Calculations on an O atom (neighbours Ga at 1.83 Å (which has 4 O), Ga at 1.90 Å (3 O), Zn at 1.99 Å (4 O); 3.01 Å from the defect) at an O vacancy (charge 0; the missing O was bonded to 2 Ga and 1 Zn; nearest metals Ga at 1.6 Å, Ga at 1.8 Å, Zn at 2.5 Å, Ga at 3.0 Å and Ga at 3.3 Å) in amorphous Ga-Zn mixed oxide with a molar Ga-to-Zn ratio of 5:1 with LAK ΔSCF on r²SCAN geometries (remark: not checked against measurements; a learned potential made the glass) yield a core-level O 1s binding-energy shift (relative to its element's mean in the defect-free film) of -0.61 eV.
With r²SCAN+rVV10, we obtain for an m-HfO$_{2}$ (010) slab in vacuum (P21/c, 6 cation layers) (1 H$_{2}$O adsorbed on each surface per 26 Å² cell) (remark: not checked against measurements; sensitive to the arrangement of H) an effective coordination number in cation layer 1 (counted from the face with the higher vacuum level) of 6.2, an effective coordination number in cation layer 2 (counted from the face with the higher vacuum level) of 6.7, an effective coordination number in cation layer 3 (counted from the face with the higher vacuum level) of 6.8, an effective coordination number in cation layer 4 (counted from the face with the higher vacuum level) of 6.8, an effective coordination number in cation layer 5 (counted from the face with the higher vacuum level) of 6.7 and an effective coordination number in cation layer 6 (counted from the face with the higher vacuum level) of 6.2.
With r²SCAN+rVV10, we obtain for the reaction Ru(EtCp)2 → Ru(EtCp)* + EtCp* (Ru(EtCp)2 = bis(ethylcyclopentadienyl)ruthenium) on 0.25 ML O(hcp)/Ru(0001) in the (2×2) phase (1.01 nm² supercell) (remark: not checked against measurements) a reaction energy (from the separated reactants to the adsorbed products, with the surface annealed) of -1.15 eV.
With r²SCAN+rVV10, we obtain for SiH$_{2}$I$_{2}$ on a-Si$_{3}$N$_{4}$ with 4.3 NH$_{2}$ and 4.3 NH per nm² (non-dissociative adsorption, θ = 0.86 nm⁻²) (remark: partly dissociated, with a bond stretched by over 18%; one small patch, and a learned potential made the glass; the surface is metastable, as it has a lower form) a net Bader charge on the adsorbate of -0.01 e and a vacuum level shift on adsorption of 1.72 eV.
With optB88-vdW//rev-vdW-DF2, we obtain for the reaction SiCl4* → SiCl3* + Cl* on Rh(111) (remark: not checked against measurements) a reaction energy (each species adsorbed separately) of -1.68 eV.
With B2GP-PLYP-D3(BJ)//ωB97X-D3(BJ), we obtain for the gas-phase dissociative electron attachment e⁻ + MoCp2Br2 → MoCp2Br⁻ + Br (remark: not checked against measurements) a thermochemical threshold energy at 0 K of 1.35 eV.
With r²SCAN+rVV10, we obtain for polar orthorhombic (Pca21) ZrO2 with Ba on 3.12% of the cation sites and compensating vacancies on 1.56% of the O sites ((111) film at -2% biaxial strain, one quasi-random Zr31BaO63 cell, lowest unconstrained path found for polarization reversal in 32 formula units) (remark: not checked against measurements) a switching barrier of 26.2 meV per formula unit.
Calculations on substitutional Pt at the Ta site 3.3 Å below the Si-terminated TaSi$_{2}$(10-12) surface with r²SCAN+rVV10 on rescaled rev-vdW-DF2 geometries (remark: the same calculation in rev-vdW-DF2 missed its lab check on pure metals) yield a substitution energy (Pt taken from solid Pt, Ta returned to solid Ta) of 1.34 eV and a segregation energy (from the like site 4.2 Å deep, negative if this site is favored) of -0.49 eV.
Calculations on HF-modified α-Al$_{2}$O$_{3}$(0001) (7.3 molecules/nm² adsorbed on the bare surface) (1.37 nm² surface cell) with r²SCAN+rVV10 (remark: a rebuilt layer, which a real surface needn't reach; from a provisional projection) yield a mean ICOHP of the intact back bonds to O before the modification (surface Al bonded to 1 F of the added atoms) of -5.41 eV and a mean ICOHP of the intact back bonds to O after the modification (surface Al bonded to 1 F of the added atoms) of -5.32 eV.
Calculations on the Cl_Cu-H_i pair in cubic copper (Cu) [No. 225] (108-site supercell, pair separation 4.03 Å, 1 common host neighbor, H coordinated by 6 Cu) with DFT-r2SCAN yield a change in the relaxation volume on pairing of 0.1 Å³, a largest displacement of a host atom of 0.11 Å, a Bader charge of Cl of -0.61 e, a shortest Cl-Cu distance of 2.53 Å, a displacement of Cl off the lattice site of 0.12 Å and a Bader charge of H of -0.28 e.
With r²SCAN+rVV10, we obtain for AlN (wurtzite), Be content 8.33% and Hf content 8.33% of cation sites (no applied stress, one SQS realization with cell contents Al$_{40}$Be$_{4}$Hf$_{4}$N$_{48}$) (remark: not checked against measurements) a lattice constant a of 3.133 Å and a lattice constant c of 4.946 Å.
Calculations on the initial uptake of bis(ethylcyclopentadienyl)ruthenium after the inhibitor bis(dimethylamino)dimethylsilane (100 Pa; a layer with a one-molecule gap in each cell wherever it stays, which leaves Co(0001) and SiOCH with none) on bare Co(0001) versus methylated amorphous SiO2 (a model of SiOCH), with 2.8 Si-CH3 and 1.4 OH per nm² (precursor at 10 Pa) with transition-state theory on rev-vdW-DF2//r²SCAN+rVV10 (no better than guessing on published processes) (remark: this method missed its lab check on sticking probabilities; first steps on ideal surfaces, not a film's selectivity; one patch of a glass that a learned potential made; the limits are for a further step that takes 1 s or no time; the slab may have a lower form; this approach missed its lab check on selectivity; uptake on Co(0001) may be too high; uptake on SiOCH may be too high) yield a lower limit of log10 of the uptake rate on Co(0001) over that on SiOCH (150 °C) of 18.7 and a upper limit of log10 of the uptake rate on Co(0001) over that on SiOCH (150 °C) of 21.6.
Calculations on amorphous indium zinc oxide (In:Zn = 2:1 in atomic ratio) with interstitial fluorine (q = -1, μ$_{3}$-fluoride, Zn–F = 2.01, 2.08, 2.29 Å) with DFT-r2SCAN (remark: a learned potential made the glass) yield a highest harmonic wavenumber of the defect's atoms, with the host held of 332 cm-1 and a Bader charge of that F of -0.80 e.
Calculations on Si$_{2}$H$_{6}$* → 2 SiH$_{3}$* on Si-terminated CoSi$_{2}$(111) with harmonic transition-state theory on r²SCAN+rVV10//rev-vdW-DF2 (remark: the same calculation in rev-vdW-DF2 missed its lab check on barriers) yield a log10 of the backward rate constant in s⁻¹ (300 °C, per site at unit coverages) of -9.3 and a log10 of the reaction probability per collision from the gas (300 °C) of -7.1.
Calculations on Ga-site Y at the (111) ISF in cubic gallium antimonide (GaSb) [No. 216] (charge state 0) with HSE06 on r²SCAN geometries (remark: not checked against measurements) yield a segregation energy (on the site nearest the fault plane, negative if bound) of -0.162 eV.
Calculations on a complex of substitutional Sb and C in an interstitial position in silicon (Si) (charge +1, atom: Sb with 4 Si at 2.57 to 2.69 Å, part of the defect) with PBEsol ΔSCF on r²SCAN geometries (remark: such values missed their lab check, which had only other elements; one k-point can split like atoms by about 0.3 eV) yield a core-level Sb 3d binding-energy shift (relative to Sb on Si's site at charge +1) of -0.07 eV.
Calculations on an O atom (bonded to 1 In and 2 Zn; 1.56 Å from the defect) at interstitial H (charge -1; as a hydroxyl; nearest metals Ga at 2.4 Å, Ga at 2.5 Å, Zn at 2.5 Å, Zn at 2.7 Å and In at 2.9 Å) in low-density amorphous InGaZnO$_{4}$ (5.53 g/cm³) with DFT-r2SCAN (remark: such values missed their lab check; a learned potential made the glass; metals trap two of the electrons, and in HSE06 such forms are almost never as stable as charge +1; includes a lasting rearrangement of the glass) yield a quadrupole coupling C_Q of ¹⁷O of 3.27 MHz and a field-gradient asymmetry η of 0.69.
With RPBE, we obtain for the Si vacancy on Ni/Si-terminated δ-Ni2Si(001) (ideal cut, lowest-energy termination) (remark: the same calculation in r2SCAN missed its lab check on pure metals' adatoms; its lowest form is Si vacancy plus Ni vacancy plus Ni adatom; a lower path may exist; a lower form of the defect may exist; may not be converged with the cell's size; this ideal face wouldn't be stable in equilibrium) a migration barrier (across [010]) of 1.12 eV and a saddle-point energy relative to the unreconstructed defect (across [010]) of 0.94 eV.
Calculations on an isolated pair of neutral Mg and Y atoms (lowest electronic state found, head-on collision, by centre-of-mass energy) with scalar-relativistic PBE0 (remark: not checked against measurements) yield a distance of closest approach (at 1 eV) of 2.362 Å, a distance of closest approach (at 3 eV) of 2.063 Å, a distance of closest approach (at 10 eV) of 1.663 Å, a distance of closest approach (at 30 eV) of 1.330 Å, a distance of closest approach (at 100 eV) of 0.994 Å and a distance of closest approach (at 300 eV) of 0.717 Å.
With DFT-HSE06, we obtain for a Si vacancy near the SiO$_{2}$/Si(001) interface (model 3) (2.0 Å deep on the Si side of interface 2, 4 Si bonds at the site) (remark: one site in one model; one charge is only metastable; a nearby site is lower; a lower state of another sort isn't counted; the defect moves or rebonds away from this site; includes a wider rearrangement of the stack; not converged with the cell's size; this method missed its lab check; includes rebonding) a mass-weighted displacement ΔQ between the charge states (+2/0) of 22.5 amu^½ Å.
Calculations on substitutional B on the C site in 4H-silicon carbide [No. 186] (4H, C(k) site, q = -1, defect concentration 1×10²⁰ cm⁻³, free-carrier scattering neglected) with HSE06 (partly with r²SCAN force constants) + T-matrix and Boltzmann transport (remark: the same calculation in r2SCAN missed its lab check on dopants that give free carriers; the defect's scattering is probably a little low; the change in the bonds probably reaches beyond the atoms calculated) yield a lattice thermal conductivity at 300 K (perpendicular to c) of 461 W/(m K) and a lattice thermal conductivity at 300 K (along c) of 376 W/(m K).
With r²SCAN+rVV10, we obtain for a free-standing (101) film of 6 cation layers cut from tetragonal (P42/nmc) ZrO2 (indexed on a 3.6 × 3.6 × 5.2 Å cell, bare, doped with 1 Ti for Zr per 45 Å² cell, dopants in the second cation layer) (remark: not checked against measurements) a mean effective coordination number of Ti of 4.5, a mean bond length of Ti of 1.913 Å, a mean Bader charge of Ti of 2.32 e and a mean change in the bond vectors far from the dopants of 0.01 Å.
Calculations on tetraisopropoxohafnium adsorbed on Cu2O(100) with 5.6 bridging OH per nm² (a model of copper's native oxide) (1.43 nm² cell) with rev-vdW-DF2//r²SCAN+rVV10 (remark: not checked against measurements; crowded by its periodic images; includes a rearrangement of the surface) yield a molecular adsorption energy (negative if bound) of -1.35 eV.
Calculations on the attack of aqueous OH⁻ on the SiGe cluster model GeH(GeH$_{3}$)(SiH$_{3}$)-GeH$_{3}$ with cleavage of the Ge–Ge bond (3 more waters included explicitly, 1 mol dm⁻³ etchant, proceeds directly with no adduct) with LC-ωPBE-D3(BJ)/SMD//B3LYP-D4 (remark: this method missed its lab check; the change with temperature is unreliable; ωB97M-V's barriers for Ge and SiGe are far above those from measured etch rates) yield a log10 of the Eyring rate per bond in s⁻¹ (80 °C, 1 mol/L of etchant) of -7.1.
With DFT-r2SCAN, we obtain for F interstitial in amorphous In-Ga-Zn-O (In:Ga:Zn = 3:2:1) (site of a twofold-coordinated fluoride anion at charge -1, F–Ga and F–In distances of 1.91 and 2.49 Å respectively, Fermi energy at the conduction band edge, with respect to ½F$_{2}$) (remark: a learned potential made the glass; not checked against measurements; one site in one model) a formation energy (charge -1) of -3.28 eV.
Calculations on the step edge parallel to [1-10] between (110) terraces of cubic nickel monoaluminide (NiAl) [No. 221] (not reconstructed, height of one monolayer) with RPBE on rescaled PBEsol geometries (remark: the same calculation in r2SCAN+rVV10 missed its lab check) yield a ratio of step energies (this one's per length to that of the step along [001]) of 1.08 and a step formation energy per length (extrapolated to an isolated step from terraces 5.7 to 14.3 Å wide) of 111.9 meV/Å.
Calculations on a C atom (in C2H5O2; bonded to 3 H and C) of reacted acetic acid (turned into C2H5O2 (with H from the slab, on Si)) on H-terminated Si$_{0.5}$Ge$_{0.5}$(100)-(2×1) (one H per dimer atom) (coverage 0.82 × 10¹⁴ cm⁻²) with HSE06 ΔSCF on r²SCAN+rVV10 geometries (remark: not checked against measurements; one random arrangement of the alloy; other products may be lower) yield a core-level C 1s binding-energy shift (relative to C bonded to 3 H and C in gaseous AcOH) of -1.67 eV.
Calculations on an O atom (bonded to 2 In, 1 Ga and 1 Zn; 3.27 Å from the defect) at an O vacancy holding one H (charge +1; as H on metal; the missing O was bonded to 4 In; nearest metals In at 1.9 Å, In at 2.3 Å, In at 2.3 Å, In at 2.4 Å and In at 3.8 Å) in amorphous indium gallium zinc oxide with an atomic ratio of In:Ga:Zn = 5:1:6 with DFT-r2SCAN (remark: such values missed their lab check; a learned potential made the glass; the sign means little, as η is near 1) yield a quadrupole coupling C_Q of ¹⁷O of 2.49 MHz and a field-gradient asymmetry η of 0.91.
With transition-state theory on rev-vdW-DF2//r²SCAN+rVV10, we obtain for the reaction Hf(NEtMe)4 → Hf(NEtMe)3* + NEtMe* (Hf(NEtMe)4 = tetrakis(ethylmethylamido)hafnium) at a full inhibitor layer of butylphosphonic acid (bound by BuPO3H2 → PC4H10O3* + ½ H2; 5.4 per nm²) on W(110) (clean surface) (at a gas pressure of 10 Pa, in a 1.48 nm² simulation cell) (remark: not checked against measurements; a surface atom is drawn up, over an unknown barrier; from a constrained structure, not a true saddle; its electronic state is in doubt; the inhibitors move aside, over an unknown barrier; the top may be a constrained point on the way into the layer; with estimated vibrations) a log10 of the rate constant of the reaction from the adsorbed state in s⁻¹ (250 °C) of -80.3.
Calculations on the reaction Ge-H* + HfCl4 → Ge-Cl* + HfHCl3 (ligand's swap with surface hydrogen) on Ge(100)-(2×1) with H-Ge-Ge-H surface dimers (1.28 nm² surface cell) with rev-vdW-DF2//r²SCAN+rVV10 (remark: not checked against measurements) yield an activation barrier (from the adsorbed state) of 1.10 eV, a transition-state energy (relative to the separated reactants) of 0.64 eV, a reverse barrier (from the adsorbed products) of 0.09 eV and an overall barrier (largest rise from any state to a later one, desorption included) of 1.69 eV.
With DFT-r2SCAN, we obtain for Ta-site W in amorphous Ta$_{50}$Si$_{20}$N$_{30}$ (averaged over sites) (remark: not checked against measurements; a learned potential made the glass; sites were chosen for an easy hop of the host's atom) a binding energy to a neighbouring Ta vacancy (positive if they attract) of -0.17 eV.
With optB88-vdW//r²SCAN+rVV10, we obtain for the reaction Si(nBu)(OH)3 → C4H11O3Si* + H* (by O-H scission; Si(nBu)(OH)3 = butyltrihydroxysilane) on Mo(110) (clean surface) (1.12 nm² supercell) (remark: not checked against measurements) a reaction energy (from the separated reactants to the adsorbed products, with the surface annealed) of -3.26 eV.